Simulation summary

With HSE06, we obtain for Mg on Zr's site next to a vacancy of O in monoclinic ZrO2 [P21/c] (charge -1, spin 1/2, on the O site with 3 Zr at a mean 2.09 Å, about C1 symmetry, nucleus: O with 2 Zr at 2.00 to 2.03 Å and 1 Mg at 2.13 Å, 3.62 Å from the atom with the most spin) an integrated p spin density inside the atomic PAW sphere of 0.008 electrons.
Calculations on a complex of an O-on-N substitution and a Mg-on-B substitution (ON–MgB) in h-BN (at the measured lattice, charge -1, spin 1/2, about Cs symmetry, nucleus: O with 2 B at 1.40 to 1.41 Å and 1 Mg at 2.01 Å, part of the defect, 3.48 Å from the atom with the most spin) with HSE06 yield an integrated p spin density inside the atomic PAW sphere of 0.018 electrons.